Simulation summary

According to HSE06-D3(BJ)//r2SCAN+rVV10, bis(ethylcyclopentadienyl)ruthenium adsorbed on a full inhibitor layer of (dimethylamino)trimethylsilane (bound by SiMe3(NMe2) + H* → SiC3H9* + C2H7N; 2.5 per nm²), less one molecule per cell, on (101)-oriented α-cristobalite SiO2 with single ≡Si–OH groups at a surface concentration of 4.9 nm⁻² (1.63 nm² surface unit cell) (remark: not checked against measurements) has an energy of molecular adsorption, with negative values meaning bound of -0.89 eV.